{"formula": "triclinic ZnB4Sb3", "sg": "P-1", "xc": "r²SCAN+rVV10", "magnetic moment [μB/atom]": 0.00}
{"formula": "AuAs2P", "sg": "I-42d", "case": "(116) surface", "xc": "r²SCAN+rVV10", "γ_surf [J/m²]": 0.45}
{"formula": "ZnSnSb2", "sg": "R3m", "xc": "r²SCAN+rVV10", "magnetic moment [μB/atom]": 0.00}
{"formula": "tetragonal BaAg2SiS4", "sg": "I-42m", "xc": "r²SCAN+rVV10", "magnetic moment [μB/atom]": 0.00}
{"formula": "triclinic KLaSi", "sg": "P-1", "xc": "r2SCAN", "largest local moment [μ_B]": 0.16, "saturation magnetic polarisation J_s [T]": 0.00, "abs(P(E_F)) [%]": 1, "magnetic energy difference ΔE = E_other − E_FM (lowest-energy other order) [meV per magnetic atom]": -9}
{"formula": "GeW2O7", "sg": "P-1", "xc": "r²SCAN+U+rVV10", "formation enthalpy [eV atom⁻¹]": -2.03}
{"formula": "YCu3O3", "sg": "P2/c", "xc": "r2SCAN", "ρ_calc [g/cm^3]": 5.72, "energy relative to competing phases [meV atom⁻¹]": 48, "cohesion energy [eV atom⁻¹]": 5.14}
{"formula": "tetragonal ClF5", "sg": "I4", "xc": "diffusion Monte Carlo on cohesion (with LDA's fixed nodes, against r²SCAN)", "change in cohesive energy on going from DFT to diffusion QMC [eV atom⁻¹]": -0.31}
{"formula": "cubic Ru2MnAl", "sg": "Fm-3m", "xc": "r2SCAN", "formation enthalpy [eV atom⁻¹]": -0.49}
{"formula": "rhombohedral CaSn2As2", "sg": "R-3m", "xc": "r2SCAN", "volume [Å³/atom]": 26.4}
{"formula": "monoclinic Rb4WS5", "sg": "P21/m", "case": "start: HSE06", "xc": "derived from G0W0@HSE06", "G₀W₀ quasiparticle gap opening relative to HSE06 [eV]": 1.06}
{"formula": "monoclinic OsSe6", "sg": "C2/c", "xc": "r²SCAN+rVV10", "ρ_calc [g/cm^3]": 6.51, "energy relative to competing phases [meV atom⁻¹]": 95, "cohesion energy [eV atom⁻¹]": 3.57, "electronic DOS g(E_F) [per eV per atom]": 0.06}
{"formula": "monoclinic Al3C2", "sg": "C2/m", "xc": "r2SCAN", "magnetic moment [μB/atom]": 0.00}
{"formula": "LiI", "sg": "Fm-3m", "observed": "band gap = 6.1 eV (NaCl structure)", "xc": "G0W0 with the Bethe-Salpeter equation (from r²SCAN)", "computed optical gap E_opt from G_0W_0 plus the Bethe-Salpeter equation [eV]": 6.04, "lowest zero-momentum exciton energy E_X (G0W0/BSE) [eV]": 6.04, "computed binding energy of the exciton associated with the optical gap [eV]": 0.40}
{"formula": "monoclinic Ga3Br5", "sg": "C2/m", "xc": "r²SCAN+rVV10", "computed energy band gap [eV]": 2.50}
{"formula": "orthorhombic TlPd2TiO5", "sg": "Imma", "xc": "r2SCAN", "volume [Å³/atom]": 12.9}
{"formula": "tetragonal CuFe2O2F4", "sg": "P42/mnm", "xc": "r²SCAN+rVV10", "largest local moment [μ_B]": 3.83, "saturation magnetic polarisation J_s [T]": 0.00, "magnetic energy difference ΔE = E_other − E_FM (lowest-energy other order) [meV per magnetic atom]": -134}
{"formula": "AlSi6", "sg": "R-3m", "xc": "r2SCAN", "formation enthalpy [eV atom⁻¹]": 0.11}
{"formula": "Mg2Ti3", "sg": "C2/m", "case": "no spin", "xc": "r2SCAN", "formation enthalpy [eV atom⁻¹]": 0.04}
{"formula": "triclinic Bi4O5S", "sg": "P-1", "xc": "r²SCAN+rVV10", "formation enthalpy [eV atom⁻¹]": -1.17}
{"formula": "monoclinic BaSrGa2Se5", "sg": "P21/c", "xc": "r2SCAN", "volume [Å³/atom]": 28.6}
{"formula": "orthorhombic SrCrSnAs2", "sg": "Pbcm", "xc": "r2SCAN", "ρ_calc [g/cm^3]": 5.64, "energy relative to competing phases [meV atom⁻¹]": 197, "cohesion energy [eV atom⁻¹]": 3.36, "electronic DOS g(E_F) [per eV per atom]": 0.29}
{"formula": "orthorhombic YFe10Ge2", "sg": "Immm", "case": "compare: mixture", "xc": "RPBE", "GGA-RPBE energy gap [eV]": 0.00}
{"formula": "BaSc2Sn3", "sg": "P-3m1", "xc": "r2SCAN", "magnetic moment [μB/atom]": 0.00}
{"formula": "Cu7O4(AsO4)F4", "sg": "Fdd2", "xc": "HSE06", "computed energy band gap [eV]": 1.60}
{"formula": "rhombohedral Ni4AlPSe4", "sg": "R3m", "xc": "r²SCAN+rVV10", "formation enthalpy [eV atom⁻¹]": -0.48}
{"formula": "tetragonal Fe5Be5GaSi4", "sg": "I4", "xc": "r2SCAN", "bulk modulus K [GPa]": 206}
{"formula": "tetragonal VPd5Se", "sg": "P4/mmm", "case": "double counting: fixed, bands: pbesol, kelvin: 600", "xc": "PBEsol+DMFT at 600 K with a fixed double counting, paramagnetic", "PM-state E_gap (DMFT) [eV]": 0.0, "correlation-induced mass enhancement calculated with DMFT": 2.50, "electronic specific heat coefficient γ per formula unit from dynamical mean-field theory [mJ/(mol K²)]": 62.4, "largest dynamically screened local magnetic moment along a single axis in the paramagnetic phase (DMFT) [μ_B]": 1.88, "largest instantaneous local magnetic moment along one axis from DMFT [μ_B]": 2.48}
{"formula": "cubic NaSbF6(100) surface", "sg": "Ia-3", "xc": "r2SCAN", "γ_surf [J/m²]": 0.21}
{"formula": "trigonal Ti2V(0001) surface", "sg": "P-3m1", "xc": "r²SCAN+D4", "γ_surf [J/m²]": 2.23}
{"formula": "senarmontite (Sb2O3)", "case": "no spin", "observed": "Sb2O3 (phase not stated): cohesive energy = 4.14 eV per atom (heats of formation); Sb2O3 (senarmontite, Fd-3m): density = 5.57 g/cm³ (natural mineral)", "xc": "r²SCAN+rVV10", "ρ_calc [g/cm^3]": 5.67, "cohesion energy [eV atom⁻¹]": 4.27}
{"formula": "monoclinic ZrTi2Nb", "sg": "P21/m", "xc": "r2SCAN", "volume [Å³/atom]": 19.2}